Computed values

compound & observed & theory & Drude plasma frequency [eV] \\
\hline
CsCl-type rhodium silicide & RhSi (phase not stated): plasma energy 1.4 eV (single crystal, unscreened, approximate, optical reflectivity) & r²SCAN, from the optical spectrum & 7.01 \\